According to r2SCAN with a full core hole, an O atom (of a hydroxyl; neighbours Ga at 1.88 Å (which has 4 O), Ga at 1.95 Å (5 O); H at 1.011 Å; 1.01 Å from the defect) at interstitial H (charge +1; as a hydroxyl; nearest metals Ga at 2.3 Å, Ga at 2.5 Å, Ga at 2.5 Å, Ga at 2.9 Å and Zn at 3.0 Å) in amorphous InGaZnO_x (In/Ga/Zn molar ratio 2/3/1) (convolved with a 1 eV broadening function, energies calibrated on the observed peak of ZnO) (remark: such values missed their lab check; a learned potential made the glass; includes a lasting rearrangement of the glass) has a rising-edge energy at 0.25 Mb in the O K-edge absorption spectrum of 533.83 eV, a spectral centroid E_c of the oxygen K-edge absorption in the range 528 to 548 eV of 540.06 eV, an E_peak (O K-edge XAS, peak 1 of 4) of 534.9 eV, a hν at the 2nd of 4 O K-edge absorption maxima of 538.7 eV, an energy of the 3rd of 4 peaks in the O K-edge XAS spectrum of 540.8 eV and an O K-edge XANES peak energy (peak 4 of 4) of 546.5 eV. At the LAK with a full core hole on r2SCAN geometries level, an O atom (neighbours Ga at 1.84 Å (which has 4 O), In at 2.08 Å (5 O), In at 2.19 Å (5 O); 2.13 Å from the defect) at an O vacancy (charge +2; the missing O was bonded to 2 In and 1 Ga; nearest metals Ga at 2.0 Å, In at 2.3 Å, In at 2.6 Å, Ga at 2.9 Å and Ga at 3.7 Å) in amorphous indium-gallium oxide (2:1 In:Ga) (convolved with a 1 eV broadening function, energies calibrated on the observed peak of ZnO) (remark: such values missed their lab check; a learned potential made the glass) shows a rising-edge energy at 0.25 Mb in the O K-edge absorption spectrum of 531.62 eV, a spectral centroid E_c of the oxygen K-edge absorption in the range 528 to 548 eV of 538.25 eV, an E_peak (O K-edge XAS, peak 1 of 3) of 534.4 eV, a hν at the 2nd of 3 O K-edge absorption maxima of 537.8 eV and an energy of the 3rd of 3 peaks in the O K-edge XAS spectrum of 543.9 eV. At the r2SCAN with a full core hole level, an O atom (neighbours Ga at 1.90 Å (which has 4 O), Zn at 2.01 Å (4 O), In at 2.17 Å (5 O), In at 2.28 Å (6 O)) in amorphous InGaZnO_x (In/Ga/Zn molar ratio 3/1/1) (no defects, quench #6, broadening = 1 eV, energy calibrated to expt. ZnO peak) (remark: such values missed their lab check; a learned potential made the glass) shows a rising-edge energy at 0.25 Mb in the O K-edge absorption spectrum of 532.39 eV, a spectral centroid E_c of the oxygen K-edge absorption in the range 528 to 548 eV of 538.60 eV, an E_peak (O K-edge XAS, peak 1 of 3) of 534.3 eV, a hν at the 2nd of 3 O K-edge absorption maxima of 538.2 eV and an energy of the 3rd of 3 peaks in the O K-edge XAS spectrum of 545.6 eV. According to r2SCAN with half a core hole, the O atom (of those within 4 Å) whose 1s level changes most at an O vacancy (charge +2) in amorphous InGaZnO_x (In/Ga/Zn molar ratio 4/1/1) (remark: such values missed their lab check; a learned potential made the glass; some sites include a lasting rearrangement of the glass) has a site-averaged O K-edge XANES onset energy (31 sites, 0.25 Mb cross-section criterion, 1 eV broadening, energy scale aligned with the measured ZnO peak) of 531.36 eV, a 31-site minimum of the O K-shell photoabsorption threshold E_th (0.25 Mb crossing, 1 eV smearing, calibrated to the experimental ZnO peak position) of 530.20 eV, an O K-edge XANES onset energy (maximum across 31 sites, 0.25 Mb cross-section criterion, 1 eV broadening, energy scale aligned with the measured ZnO peak) of 532.45 eV, a variability (1 SD) of the O K-edge absorption threshold across 31 sites of 0.53 eV, a mean O K-edge onset energy of the 5 sites coordinated by 2 In and 1 Ga (at a cross section of 0.25 Mb, 1 eV broadening, aligned to the experimental ZnO peak) of 531.76 eV and an O K-edge onset for O bonded to 2 In + 1 Ga + 1 Zn (σ = 0.25 Mb, 1 eV broadening, calibrated to expt. ZnO peak, avg. of 4 sites) of 531.41 eV. At the r2SCAN with half a core hole level, the O atom (of those within 4 Å) whose 1s level changes most at an O vacancy (charge +2) in amorphous Ga-Zn oxide (Ga:Zn = 5:1) (remark: such values missed their lab check; a learned potential made the glass; some sites include a lasting rearrangement of the glass) shows a site-averaged O K-edge XANES onset energy (35 sites, 0.25 Mb cross-section criterion, 1 eV broadening, energy scale aligned with the measured ZnO peak) of 532.72 eV, a 35-site minimum of the O K-shell photoabsorption threshold E_th (0.25 Mb crossing, 1 eV smearing, calibrated to the experimental ZnO peak position) of 531.76 eV, an O K-edge XANES onset energy (maximum across 35 sites, 0.25 Mb cross-section criterion, 1 eV broadening, energy scale aligned with the measured ZnO peak) of 533.62 eV, a variability (1 SD) of the O K-edge absorption threshold across 35 sites of 0.40 eV, a mean O K-edge onset energy of the 6 sites coordinated by 2 Ga and 1 Zn (at a cross section of 0.25 Mb, 1 eV broadening, aligned to the experimental ZnO peak) of 532.67 eV and a 20-site average of the K-shell photoabsorption threshold E_th of O in 3-fold Ga coordination (0.25 Mb crossing, 1 eV smearing, calibrated to the experimental ZnO peak position) of 532.80 eV. According to r2SCAN with a full core hole, an O atom (neighbours Ga at 1.82 Å (which has 4 O), Ga at 2.08 Å (4 O), In at 2.15 Å (6 O), In at 2.27 Å (6 O); 2.36 Å from the defect) at an O vacancy (charge 0; the missing O was bonded to 1 In and 2 Ga; nearest metals In at 1.5 Å, Ga at 1.8 Å, Ga at 2.5 Å, Ga at 3.0 Å and Ga at 3.6 Å) in amorphous indium-gallium oxide (1:1 In:Ga) (convolved with a 1 eV broadening function, energies calibrated on the observed peak of ZnO) (remark: such values missed their lab check; a learned potential made the glass) has a rising-edge energy at 0.25 Mb in the O K-edge absorption spectrum of 532.02 eV, a spectral centroid E_c of the oxygen K-edge absorption in the range 528 to 548 eV of 538.74 eV, an E_peak (O K-edge XAS, peak 1 of 3) of 533.9 eV, a hν at the 2nd of 3 O K-edge absorption maxima of 540.2 eV and an energy of the 3rd of 3 peaks in the O K-edge XAS spectrum of 546.6 eV. According to r2SCAN with half a core hole, an O atom (neighbours Ga at 1.85 Å (which has 4 O), Zn at 1.91 Å (4 O), In at 2.18 Å (6 O)) in amorphous InGaZnO_x (In/Ga/Zn molar ratio 1/2/1) (no defects, quench #8, broadening = 1 eV, energy calibrated to expt. ZnO peak) (remark: such values missed their lab check; a learned potential made the glass) has a rising-edge energy at 0.25 Mb in the O K-edge absorption spectrum of 532.02 eV, a spectral centroid E_c of the oxygen K-edge absorption in the range 528 to 548 eV of 538.49 eV, an E_peak (O K-edge XAS, peak 1 of 3) of 535.0 eV, a hν at the 2nd of 3 O K-edge absorption maxima of 537.6 eV and an energy of the 3rd of 3 peaks in the O K-edge XAS spectrum of 540.6 eV. According to r2SCAN with a full core hole, an O atom (neighbours Zn at 1.86 Å (which has 3 O), Ga at 1.90 Å (4 O), Ga at 1.90 Å (4 O); 3.92 Å from the defect) at an O vacancy (charge +2; the missing O was bonded to 2 Ga and 1 Zn; nearest metals Ga at 2.0 Å, Ga at 2.3 Å, Zn at 2.5 Å, Ga at 3.1 Å and Ga at 3.4 Å) in amorphous Ga-Zn oxide (Ga:Zn = 2:1) (1 eV broadening, energy scale calibrated to ZnO's measured peak) (remark: such values missed their lab check; a learned potential made the glass; includes a lasting rearrangement of the glass) has a rising-edge energy at 0.25 Mb in the O K-edge absorption spectrum of 532.48 eV, a spectral centroid E_c of the oxygen K-edge absorption in the range 528 to 548 eV of 538.51 eV and an O K-edge absorption peak energy (single peak) of 533.8 eV. At the LAK with a full core hole on r2SCAN geometries level, an O atom (neighbours Ga at 1.86 Å (which has 4 O), Zn at 2.10 Å (4 O), Zn at 2.19 Å (4 O), In at 2.19 Å (5 O); 2.37 Å from the defect) at an O vacancy (charge 0; the missing O was bonded to 2 In, 1 Ga and 1 Zn; nearest metals In at 1.9 Å, In at 2.2 Å, Ga at 2.4 Å, Zn at 3.0 Å and Zn at 3.4 Å) in amorphous InGaZnO_x (In/Ga/Zn molar ratio 2/1/3) (convolved with a 1 eV broadening function, energies calibrated on the observed peak of ZnO) (remark: such values missed their lab check; a learned potential made the glass; includes a lasting rearrangement of the glass) shows a rising-edge energy at 0.25 Mb in the O K-edge absorption spectrum of 531.55 eV, a spectral centroid E_c of the oxygen K-edge absorption in the range 528 to 548 eV of 538.42 eV, an E_peak (O K-edge XAS, peak 1 of 3) of 534.6 eV, a hν at the 2nd of 3 O K-edge absorption maxima of 539.7 eV and an energy of the 3rd of 3 peaks in the O K-edge XAS spectrum of 545.9 eV. At the LAK with a full core hole on r2SCAN geometries level, an O atom (neighbours Ga at 1.87 Å (which has 5 O), Zn at 1.90 Å (4 O), In at 2.05 Å (6 O)) in non-crystalline InGaZnO4 formed by cooling at 270 kelvin per picosecond (quench 5, defect-free, rearranged to lower energy, 1 eV broadening, energies calibrated to expt. ZnO peak) (remark: such values missed their lab check; a learned potential made the glass) shows a rising-edge energy at 0.25 Mb in the O K-edge absorption spectrum of 532.45 eV, a spectral centroid E_c of the oxygen K-edge absorption in the range 528 to 548 eV of 538.62 eV, an E_peak (O K-edge XAS, peak 1 of 3) of 534.4 eV, a hν at the 2nd of 3 O K-edge absorption maxima of 538.2 eV and an energy of the 3rd of 3 peaks in the O K-edge XAS spectrum of 541.5 eV. According to LAK with a full core hole on r2SCAN geometries, an O atom (of a hydroxyl; neighbours Zn at 1.91 Å (which has 4 O), Zn at 1.99 Å (4 O), Ga at 2.35 Å (5 O); H at 0.993 Å; 0.99 Å from the defect) at interstitial H (charge +1; as a hydroxyl; nearest metals Zn at 2.2 Å, Zn at 2.5 Å, Ga at 2.7 Å, Zn at 2.7 Å and Ga at 2.8 Å) in amorphous gallium-zinc oxide (1:1 Ga:Zn) (convolved with a 1 eV broadening function, energies calibrated on the observed peak of ZnO) (remark: such values missed their lab check; a learned potential made the glass; includes a lasting rearrangement of the glass) has a rising-edge energy at 0.25 Mb in the O K-edge absorption spectrum of 533.45 eV, a spectral centroid E_c of the oxygen K-edge absorption in the range 528 to 548 eV of 539.59 eV, an E_peak (O K-edge XAS, peak 1 of 2) of 535.3 eV and a hν at the 2nd of 2 O K-edge absorption maxima of 540.3 eV. According to r2SCAN with half a core hole, an O atom (neighbours Zn at 1.89 Å (which has 4 O), Zn at 1.96 Å (5 O), In at 2.06 Å (5 O)) in amorphous indium-zinc oxide (1:1 In:Zn) (no defects, quench #5, broadening = 1 eV, energy calibrated to expt. ZnO peak) (remark: such values missed their lab check; a learned potential made the glass) has a rising-edge energy at 0.25 Mb in the O K-edge absorption spectrum of 531.05 eV, a spectral centroid E_c of the oxygen K-edge absorption in the range 528 to 548 eV of 538.68 eV, an E_peak (O K-edge XAS, peak 1 of 3) of 533.7 eV, a hν at the 2nd of 3 O K-edge absorption maxima of 536.4 eV and an energy of the 3rd of 3 peaks in the O K-edge XAS spectrum of 542.1 eV. At the r2SCAN with a full core hole level, an O atom (neighbours Ga at 1.83 Å (which has 5 O), Ga at 1.93 Å (6 O), Zn at 2.10 Å (4 O), Ga at 2.12 Å (5 O); 3.88 Å from the defect) at an O vacancy (charge +2; the missing O was bonded to 1 In, 1 Ga and 1 Zn; nearest metals Zn at 2.2 Å, In at 2.4 Å, Ga at 2.7 Å, Ga at 3.2 Å and Ga at 3.8 Å) in amorphous InGaZnO_x (In/Ga/Zn molar ratio 1/4/1) (convolved with a 1 eV broadening function, energies calibrated on the observed peak of ZnO) (remark: such values missed their lab check; a learned potential made the glass) shows a rising-edge energy at 0.25 Mb in the O K-edge absorption spectrum of 532.78 eV, a spectral centroid E_c of the oxygen K-edge absorption in the range 528 to 548 eV of 539.22 eV, an E_peak (O K-edge XAS, peak 1 of 3) of 535.3 eV, a hν at the 2nd of 3 O K-edge absorption maxima of 541.3 eV and an energy of the 3rd of 3 peaks in the O K-edge XAS spectrum of 544.5 eV. According to r2SCAN with half a core hole, an O atom (neighbours In at 2.02 Å (which has 5 O), In at 2.06 Å (5 O), In at 2.10 Å (6 O)) in amorphous InGaZnO_x (In/Ga/Zn molar ratio 3/2/1) (no defects, quench #7, broadening = 1 eV, energy calibrated to expt. ZnO peak) (remark: such values missed their lab check; a learned potential made the glass) has a rising-edge energy at 0.25 Mb in the O K-edge absorption spectrum of 531.39 eV, a spectral centroid E_c of the oxygen K-edge absorption in the range 528 to 548 eV of 538.57 eV, an E_peak (O K-edge XAS, peak 1 of 4) of 533.2 eV, a hν at the 2nd of 4 O K-edge absorption maxima of 536.0 eV, an energy of the 3rd of 4 peaks in the O K-edge XAS spectrum of 538.4 eV and an O K-edge XANES peak energy (peak 4 of 4) of 543.8 eV. According to r2SCAN with a full core hole, an O atom (neighbours Zn at 2.00 Å (which has 4 O), In at 2.06 Å (4 O), In at 2.18 Å (6 O), In at 2.33 Å (6 O); 3.22 Å from the defect) at an O vacancy (charge 0; the missing O was bonded to 3 In and 1 Zn; nearest metals In at 1.8 Å, Zn at 2.4 Å, In at 2.6 Å, In at 2.7 Å and In at 3.0 Å) in amorphous indium-zinc oxide (5:1 In:Zn) (convolved with a 1 eV broadening function, energies calibrated on the observed peak of ZnO) (remark: such values missed their lab check; a learned potential made the glass; it may ionize in a larger cell) has a rising-edge energy at 0.25 Mb in the O K-edge absorption spectrum of 531.34 eV, a spectral centroid E_c of the oxygen K-edge absorption in the range 528 to 548 eV of 538.53 eV, an E_peak (O K-edge XAS, peak 1 of 2) of 533.3 eV and a hν at the 2nd of 2 O K-edge absorption maxima of 539.1 eV. At the LAK with a full core hole on r2SCAN geometries level, an O atom (neighbours Zn at 1.90 Å (which has 4 O), Zn at 1.98 Å (4 O), Zn at 2.22 Å (4 O), In at 2.32 Å (6 O)) in amorphous indium-zinc oxide (1:2 In:Zn) (no defects, quench #7, broadening = 1 eV, energy calibrated to expt. ZnO peak) (remark: such values missed their lab check; a learned potential made the glass) shows a rising-edge energy at 0.25 Mb in the O K-edge absorption spectrum of 531.51 eV, a spectral centroid E_c of the oxygen K-edge absorption in the range 528 to 548 eV of 538.23 eV, an E_peak (O K-edge XAS, peak 1 of 2) of 533.4 eV and a hν at the 2nd of 2 O K-edge absorption maxima of 544.2 eV. At the r2SCAN with a full core hole level, an O atom (of a hydroxyl; neighbours In at 2.23 Å (which has 6 O), In at 2.30 Å (6 O), In at 2.48 Å (6 O); H at 0.974 Å; 0.97 Å from the defect) at interstitial H (charge +1; as a hydroxyl; nearest metals In at 2.6 Å, Zn at 2.7 Å, In at 2.8 Å, In at 2.8 Å and Ga at 2.9 Å) in amorphous In-Ga-Zn oxide (In:Ga:Zn = 5:1:6) (1 eV broadening, energy scale calibrated to ZnO's measured peak) (remark: such values missed their lab check; a learned potential made the glass) shows a rising-edge energy at 0.25 Mb in the O K-edge absorption spectrum of 533.35 eV, a spectral centroid E_c of the oxygen K-edge absorption in the range 528 to 548 eV of 538.99 eV, an E_peak (O K-edge XAS, peak 1 of 3) of 535.5 eV, a hν at the 2nd of 3 O K-edge absorption maxima of 538.6 eV and an energy of the 3rd of 3 peaks in the O K-edge XAS spectrum of 546.5 eV. According to LAK with a full core hole on r2SCAN geometries, an O atom (neighbours Ga at 1.80 Å (which has 4 O), In at 2.09 Å (6 O), In at 2.19 Å (5 O)) in amorphous In-Ga-Zn oxide (In:Ga:Zn = 2:1:1) (defect-free, quenched sample 7, 1 eV broadening, energy scale calibrated to ZnO's measured peak) (remark: such values missed their lab check; a learned potential made the glass) has a rising-edge energy at 0.25 Mb in the O K-edge absorption spectrum of 532.07 eV, a spectral centroid E_c of the oxygen K-edge absorption in the range 528 to 548 eV of 538.54 eV, an E_peak (O K-edge XAS, peak 1 of 3) of 533.7 eV, a hν at the 2nd of 3 O K-edge absorption maxima of 537.0 eV and an energy of the 3rd of 3 peaks in the O K-edge XAS spectrum of 540.5 eV. According to LAK with a full core hole on r2SCAN geometries, an O atom (neighbours In at 2.03 Å (which has 5 O), In at 2.15 Å (6 O), In at 2.18 Å (6 O)) in amorphous In-Zn oxide (In:Zn = 2:1) (defect-free, quenched sample 5, 1 eV broadening, energy scale calibrated to ZnO's measured peak) (remark: such values missed their lab check; a learned potential made the glass) has a rising-edge energy at 0.25 Mb in the O K-edge absorption spectrum of 530.99 eV, a spectral centroid E_c of the oxygen K-edge absorption in the range 528 to 548 eV of 538.50 eV, an E_peak (O K-edge XAS, peak 1 of 4) of 533.2 eV, a hν at the 2nd of 4 O K-edge absorption maxima of 537.4 eV, an energy of the 3rd of 4 peaks in the O K-edge XAS spectrum of 540.0 eV and an O K-edge XANES peak energy (peak 4 of 4) of 546.5 eV. According to r2SCAN with half a core hole, an O atom (of a hydroxyl; neighbours In at 2.16 Å (which has 6 O), In at 2.22 Å (5 O), In at 2.46 Å (6 O); H at 0.970 Å; 0.97 Å from the defect) at interstitial H (charge +1; as a hydroxyl; nearest metals In at 2.5 Å, In at 2.6 Å, In at 2.6 Å, In at 2.8 Å and In at 3.1 Å) in amorphous InGaZnO_x (In/Ga/Zn molar ratio 10/1/1) (convolved with a 1 eV broadening function, energies calibrated on the observed peak of ZnO) (remark: such values missed their lab check; a learned potential made the glass; includes a lasting rearrangement of the glass) has a rising-edge energy at 0.25 Mb in the O K-edge absorption spectrum of 533.14 eV, a spectral centroid E_c of the oxygen K-edge absorption in the range 528 to 548 eV of 539.90 eV, an E_peak (O K-edge XAS, peak 1 of 3) of 535.5 eV, a hν at the 2nd of 3 O K-edge absorption maxima of 539.7 eV and an energy of the 3rd of 3 peaks in the O K-edge XAS spectrum of 541.5 eV. At the r2SCAN with half a core hole level, an O atom (of a hydroxyl; neighbours Zn at 1.98 Å (which has 4 O), Zn at 2.00 Å (4 O), Zn at 2.13 Å (4 O); H at 0.968 Å; 0.97 Å from the defect) at interstitial H (charge +1; as a hydroxyl; nearest metals Zn at 2.5 Å, Zn at 2.5 Å, Zn at 2.6 Å, Zn at 2.7 Å and Zn at 2.8 Å) in amorphous In-Zn oxide (In:Zn = 1:5) (1 eV broadening, energy scale calibrated to ZnO's measured peak) (remark: such values missed their lab check; a learned potential made the glass; includes a lasting rearrangement of the glass) shows a rising-edge energy at 0.25 Mb in the O K-edge absorption spectrum of 533.82 eV, a spectral centroid E_c of the oxygen K-edge absorption in the range 528 to 548 eV of 540.19 eV, an E_peak (O K-edge XAS, peak 1 of 3) of 536.7 eV, a hν at the 2nd of 3 O K-edge absorption maxima of 538.9 eV and an energy of the 3rd of 3 peaks in the O K-edge XAS spectrum of 543.5 eV. According to LAK with a full core hole on r2SCAN geometries, an O atom (neighbours Ga at 1.85 Å (which has 5 O), Ga at 1.98 Å (5 O), In at 2.23 Å (6 O)) in amorphous In-Ga oxide (In:Ga = 1:2) (defect-free, quenched sample 7, 1 eV broadening, energy scale calibrated to ZnO's measured peak) (remark: such values missed their lab check; a learned potential made the glass) has a rising-edge energy at 0.25 Mb in the O K-edge absorption spectrum of 531.72 eV, a spectral centroid E_c of the oxygen K-edge absorption in the range 528 to 548 eV of 538.78 eV, an E_peak (O K-edge XAS, peak 1 of 5) of 533.5 eV, a hν at the 2nd of 5 O K-edge absorption maxima of 535.0 eV, an energy of the 3rd of 5 peaks in the O K-edge XAS spectrum of 539.0 eV and an O K-edge XANES peak energy (peak 4 of 5) of 542.5 eV. At the r2SCAN with half a core hole level, an O atom (neighbours Ga at 1.82 Å (which has 4 O), Ga at 1.82 Å (4 O), Zn at 1.93 Å (4 O)) in amorphous Ga-Zn oxide (Ga:Zn = 1:2) (defect-free, quenched sample 6, 1 eV broadening, energy scale calibrated to ZnO's measured peak) (remark: such values missed their lab check; a learned potential made the glass) shows a rising-edge energy at 0.25 Mb in the O K-edge absorption spectrum of 533.03 eV, a spectral centroid E_c of the oxygen K-edge absorption in the range 528 to 548 eV of 539.57 eV, an E_peak (O K-edge XAS, peak 1 of 3) of 536.3 eV, a hν at the 2nd of 3 O K-edge absorption maxima of 537.8 eV and an energy of the 3rd of 3 peaks in the O K-edge XAS spectrum of 541.5 eV. At the r2SCAN with a full core hole level, an O atom (neighbours Ga at 1.79 Å (which has 4 O), Ga at 1.88 Å (5 O), Ga at 1.99 Å (5 O); 1.44 Å from the defect) at an O vacancy (charge +2; the missing O was bonded to 3 Ga; nearest metals Ga at 1.6 Å, Ga at 2.1 Å, Ga at 2.2 Å, Ga at 3.1 Å and Ga at 3.3 Å) in glassy Ga2O3 (convolved with a 1 eV broadening function, energies calibrated on the observed peak of ZnO) (remark: such values missed their lab check; a learned potential made the glass; includes a lasting rearrangement of the glass) shows a rising-edge energy at 0.25 Mb in the O K-edge absorption spectrum of 533.03 eV, a spectral centroid E_c of the oxygen K-edge absorption in the range 528 to 548 eV of 538.91 eV, an E_peak (O K-edge XAS, peak 1 of 3) of 534.9 eV, a hν at the 2nd of 3 O K-edge absorption maxima of 541.3 eV and an energy of the 3rd of 3 peaks in the O K-edge XAS spectrum of 545.8 eV. At the r2SCAN with half a core hole level, an O atom (neighbours Ga at 1.84 Å (which has 4 O), Zn at 2.00 Å (4 O), In at 2.25 Å (6 O)) in amorphous In-Ga-Zn oxide (In:Ga:Zn = 3:1:2) (defect-free, quenched sample 5, 1 eV broadening, energy scale calibrated to ZnO's measured peak) (remark: such values missed their lab check; a learned potential made the glass) shows a rising-edge energy at 0.25 Mb in the O K-edge absorption spectrum of 531.91 eV, a spectral centroid E_c of the oxygen K-edge absorption in the range 528 to 548 eV of 538.55 eV, an E_peak (O K-edge XAS, peak 1 of 2) of 535.0 eV and a hν at the 2nd of 2 O K-edge absorption maxima of 537.5 eV. According to r2SCAN with a full core hole, an O atom (neighbours In at 2.05 Å (which has 4 O), In at 2.09 Å (5 O), In at 2.10 Å (6 O); 2.91 Å from the defect) at an O vacancy (charge 0; the missing O was bonded to 4 In; nearest metals In at 1.9 Å, In at 2.1 Å, In at 2.3 Å, In at 2.8 Å and In at 3.9 Å) in glassy In2O3 (convolved with a 1 eV broadening function, energies calibrated on the observed peak of ZnO) (remark: such values missed their lab check; a learned potential made the glass; the structure isn't a minimum in HSE06; it may ionize in a larger cell) has a rising-edge energy at 0.25 Mb in the O K-edge absorption spectrum of 530.95 eV, a spectral centroid E_c of the oxygen K-edge absorption in the range 528 to 548 eV of 538.45 eV, an E_peak (O K-edge XAS, peak 1 of 2) of 533.7 eV and a hν at the 2nd of 2 O K-edge absorption maxima of 539.2 eV. At the r2SCAN with a full core hole level, the O atom (of those within 4 Å) whose 1s level changes most at an O vacancy (charge +2) in amorphous indium-gallium oxide (3:1 In:Ga) (remark: such values missed their lab check; a learned potential made the glass; some sites aren't minima in HSE06; some sites include a lasting rearrangement of the glass) shows a site-averaged O K-edge XANES onset energy (35 sites, 0.25 Mb cross-section criterion, 1 eV broadening, energy scale aligned with the measured ZnO peak) of 531.68 eV, a 35-site minimum of the O K-shell photoabsorption threshold E_th (0.25 Mb crossing, 1 eV smearing, calibrated to the experimental ZnO peak position) of 530.75 eV, an O K-edge XANES onset energy (maximum across 35 sites, 0.25 Mb cross-section criterion, 1 eV broadening, energy scale aligned with the measured ZnO peak) of 532.60 eV, a variability (1 SD) of the O K-edge absorption threshold across 35 sites of 0.46 eV, a mean O K-edge onset energy of the 7 sites coordinated by 2 In and 1 Ga (at a cross section of 0.25 Mb, 1 eV broadening, aligned to the experimental ZnO peak) of 531.78 eV and a mean O K-edge onset energy of the 6 sites coordinated by 2 In and 2 Ga (at a cross section of 0.25 Mb, 1 eV broadening, aligned to the experimental ZnO peak) of 532.21 eV. At the r2SCAN with half a core hole level, an O atom (of a hydroxyl; neighbours Ga at 1.83 Å (which has 4 O), Zn at 1.92 Å (4 O); H at 0.981 Å; 0.98 Å from the defect) at interstitial H (charge +1; as a hydroxyl; nearest metals Ga at 2.4 Å, Zn at 2.6 Å, Ga at 2.7 Å, Ga at 2.9 Å and Zn at 3.0 Å) in amorphous In-Ga-Zn oxide (In:Ga:Zn = 1:3:2) (1 eV broadening, energy scale calibrated to ZnO's measured peak) (remark: such values missed their lab check; a learned potential made the glass) shows a rising-edge energy at 0.25 Mb in the O K-edge absorption spectrum of 534.72 eV, a spectral centroid E_c of the oxygen K-edge absorption in the range 528 to 548 eV of 540.60 eV and an O K-edge absorption peak energy (single peak) of 539.2 eV. According to LAK with a full core hole on r2SCAN geometries, the O atom (of those within 4 Å) whose 1s level changes most at an O vacancy (charge +2) in amorphous InGaZnO_x (In/Ga/Zn molar ratio 2/1/2) (remark: such values missed their lab check; a learned potential made the glass; some sites include a lasting rearrangement of the glass) has a site-averaged O K-edge XANES onset energy (31 sites, 0.25 Mb cross-section criterion, 1 eV broadening, energy scale aligned with the measured ZnO peak) of 531.60 eV, a 31-site minimum of the O K-shell photoabsorption threshold E_th (0.25 Mb crossing, 1 eV smearing, calibrated to the experimental ZnO peak position) of 529.94 eV, an O K-edge XANES onset energy (maximum across 31 sites, 0.25 Mb cross-section criterion, 1 eV broadening, energy scale aligned with the measured ZnO peak) of 532.33 eV, a variability (1 SD) of the O K-edge absorption threshold across 31 sites of 0.51 eV, a mean O K-edge onset energy of the 3 sites coordinated by 2 In and 1 Ga (at a cross section of 0.25 Mb, 1 eV broadening, aligned to the experimental ZnO peak) of 531.38 eV and an O K-edge onset for O bonded to 2 In + 1 Ga + 1 Zn (σ = 0.25 Mb, 1 eV broadening, calibrated to expt. ZnO peak, avg. of 5 sites) of 531.89 eV. At the LAK with a full core hole on r2SCAN geometries level, an O atom (neighbours Zn at 1.91 Å (which has 4 O), Zn at 1.94 Å (4 O), In at 2.01 Å (5 O); 3.25 Å from the defect) at an O vacancy (charge +2; the missing O was bonded to 1 In, 1 Ga and 1 Zn; nearest metals Zn at 2.2 Å, In at 2.2 Å, Ga at 2.3 Å, Zn at 3.3 Å and In at 3.4 Å) in amorphous InGaZnO_x (In/Ga/Zn molar ratio 4/2/3) (convolved with a 1 eV broadening function, energies calibrated on the observed peak of ZnO) (remark: such values missed their lab check; a learned potential made the glass) shows a rising-edge energy at 0.25 Mb in the O K-edge absorption spectrum of 530.91 eV, a spectral centroid E_c of the oxygen K-edge absorption in the range 528 to 548 eV of 538.26 eV, an E_peak (O K-edge XAS, peak 1 of 3) of 534.0 eV, a hν at the 2nd of 3 O K-edge absorption maxima of 537.0 eV and an energy of the 3rd of 3 peaks in the O K-edge XAS spectrum of 539.7 eV.